Calculated properties

revTPSS gives orthorhombic BeSiN2 (Pna21) a theoretical band gap Eg of 5.03 eV.

PBE+D3 predicts that Ti2Na2As2O (I4/mmm, tetragonal) has a formation energy per atom of -1.27 eV atom⁻¹.